Calculated properties

1. bare Mo(110) surface versus an amorphous Si3N4 surface with 4.3 NH2 per nm² and 4.3 NH per nm², initial uptake of bis(ethylbenzene)molybdenum after the inhibitor (dimethylamino)trimethylsilane (100 Pa; a full layer wherever it stays), precursor at 10 Pa: transition-state theory on optB88-vdW//r2SCAN+rVV10 (no better than guessing on published processes) (remark: r2SCAN+rVV10 missed its lab check on sticking probabilities; first steps on ideal surfaces, not a film's selectivity; one patch of a glass that a learned potential made; the slab has a lower form; this approach missed its lab check on selectivity; uptake on Mo(110) is rough; uptake on Si3N4 is rough) log10 of the ratio of the uptake rate on Mo(110) to that on Si3N4 at 150 °C 4.8, log10 of the ratio of the uptake rate on Mo(110) to that on Si3N4 at 250 °C 4.0, log10 of the ratio of the uptake rate on Mo(110) to that on Si3N4 at 350 °C 3.5